Computed values

gaseous H2CN⁺, singlet, rearranged, cation of: methaniminyl radical | ωB97X-D3(BJ) | net Hirshfeld charge on the N atom: 0.08 e